First-principles data

r2SCAN run on Be₇SiN₆ (space group Pc), window: 880 1010 (remark: with a line 91% as strong at 979 cm⁻¹) finished: strongest infrared line between 880 and 1010 cm⁻¹ = 936 cm⁻¹